Calculated properties

rMS-RPBEl run on tetragonal NiRb₂F₅ in P4/mmm finished: calculated max. energy gap near EF = 0.503 eV, calculated highest occupied to lowest unoccupied eigenvalue gap = 0.503 eV